First-principles data

Pd3Ni5 (Cmmm) / GGA-PBEsol / magnetic moment 0.6 Bohr magnetons per atom
HfNb2TiO8 (P2/m) / GGA-PBEsol / magnetic moment 0.1 Bohr magnetons per atom
C4H4BI3N2 (P-1) / PET-MAD-S 1.6+D3(BJ) (machine-learned potential) / bulk modulus B 10 GPa
zirconium pentatelluride (Cmcm), [001] axis strained uniaxially by +0.75% / SCAN+rVV10 / V/N 34 A^3/atom
ordered Ti2Al0.5Ga0.5C (P-6m2) / LAK / electronic DOS in a window of about ±0.2 eV centered on the Fermi energy 0.329 states/eV per atom
Nb3Ru4In (R-3m), biaxial ε_∥ = -0.75%, (0001) plane / r²SCAN / V/N 16 A^3/atom
barium zincate (P3121), biaxial ε_∥ = -2.4%, (10-10) plane / GGA-PBEsol / theoretical bandgap energy 2.5 eV
Ag9InSn2 (P-6m2) / PET-OMat-S (machine-learned potential) / elastic constant C44 10.39 GPa / Poisson's ratio ν_H in the Hill approximation 0.419 / longitudinal wave velocity of the polycrystalline aggregate 3.077 km/s / polycrystalline shear wave velocity 1.150 km/s / Debye temperature from elastic constants 143.6 K